{"formula": "Y2Rh2Au", "sg": "P4/mbm", "case": "(100) surface, 3.6 Å film", "xc": "HSE06", "remark": "doubtful", "electron work function [eV]": 3.27}
{"formula": "HfZr2N", "sg": "Cmc21", "case": "(100) surface, 6.4 Å film", "xc": "rev-vdW-DF2", "electron work function [eV]": 3.37}
{"formula": "CaRh2Si2", "sg": "I4/mmm, no. 139", "case": "(100) face, 6.1 Å film", "xc": "PBEsol", "electron work function [eV]": 4.29}
{"formula": "CFe2Si2Zr2", "sg": "C2/m, no. 12", "case": "(100) face, 4.0 Å film", "xc": "MVS", "electron work function [eV]": 4.04}
{"formula": "SrPdNiSb2", "sg": "P4/nmm", "case": "(100) surface, 4.5 Å film", "xc": "r2SCAN", "electron work function [eV]": 3.79}
{"formula": "Mo3N2", "sg": "R-3m, no. 166", "case": "(10-11) face, 7.3 Å film", "xc": "HSE12s", "electron work function [eV]": 4.57}
{"formula": "PdRu4Si5", "sg": "P4/mmm, no. 123", "case": "(110) face, 8.2 Å film", "xc": "PBEsol", "electron work function [eV]": 4.97}
{"formula": "Ti2W3", "case": "(0001)-oriented slab, about 9 Å thick ({111} on the underlying cubic axes), with Ta for the outermost Ti", "xc": "HSE06", "electron work function [eV]": 3.56}
{"formula": "Ba6Pd2Zn", "sg": "P-31m, no. 162", "case": "(11-20) face, 11.8 Å film", "xc": "HISS", "electron work function [eV]": 2.24}
{"formula": "Y3NiGa3Si2", "sg": "P-62m", "case": "(10-10) surface, 17.6 Å film", "xc": "r2SCAN+rVV10", "electron work function [eV]": 3.11}
{"formula": "MoTa3W2", "case": "(100)-oriented slab, about 8 Å thick (on the ordered crystal's own axes), with Ru for the outermost W", "xc": "HSE06", "electron work function [eV]": 4.04}
{"formula": "MgTiZn2", "sg": "Fm-3m, no. 225", "case": "(110) face, 8.9 Å film", "xc": "PBEsol", "electron work function [eV]": 4.42}
{"formula": "AuSbSn2", "sg": "R-3m, no. 166", "case": "(10-10) face, 7.3 Å film", "xc": "r2SCAN", "electron work function [eV]": 4.34}
{"formula": "Ag5La4Sr", "sg": "P4/mmm, no. 123", "case": "(110) face, 10.7 Å film", "xc": "HSE06", "remark": "doubtful: the cells may differ in a second way, such as a distortion that only some of them made, so their differences needn't come from the stated change", "electron work function [eV]": 2.81}
{"formula": "Ra2PdO3", "sg": "Immm", "case": "(001) surface, 13.5 Å film", "xc": "LDA", "electron work function [eV]": 2.35}
{"formula": "CaCoMnGe2", "sg": "I-4m2", "case": "(100) surface, 7.9 Å film", "xc": "GAM", "electron work function [eV]": 3.65}
{"formula": "Ca8Y", "sg": "I4/mmm, no. 139", "case": "(001) face, 10.9 Å film", "xc": "PBEsol", "electron work function [eV]": 2.78}
{"formula": "Mo4TaW2", "sg": "Cm, no. 8", "case": "(010) face, 4.7 Å film", "xc": "HSE06", "electron work function [eV]": 3.67}
{"formula": "AsBi2S", "sg": "R-3m, no. 166", "case": "(11-20) face, 4.0 Å film", "xc": "TM", "electron work function [eV]": 4.06}
{"formula": "PTa", "sg": "I41md, no. 109", "case": "(100) face, 8.3 Å film", "xc": "PBEsol", "electron work function [eV]": 4.82}
{"formula": "MgSc4Y5", "sg": "P4/mmm, no. 123", "case": "(110) face, 9.7 Å film", "xc": "WC", "electron work function [eV]": 2.29}
{"formula": "CaY2Te3", "sg": "Immm", "case": "(010) surface, 9.2 Å film", "xc": "PBEsol", "electron work function [eV]": 2.86}
{"formula": "AgAl3Ni2", "sg": "P3m1, no. 156", "case": "(11-20) face, 5.6 Å film", "xc": "GAM", "electron work function [eV]": 4.16}
{"formula": "Fe3MnNi", "sg": "R3m, no. 160", "case": "(11-20) face, 6.1 Å film", "xc": "PBEsol", "remark": "doubtful", "electron work function [eV]": 4.19}